RPBE predicts that substitutional Co on the Si sublattice at the (211) twin boundary in C11b WSi2 (one solute atom per 0.85 nm²) (remark: not checked against measurements; the solute relaxes over 1 Å off that site) has an E_seg,min (from a substitutional site in bulk WSi2, negative if bound) of -2.18 eV.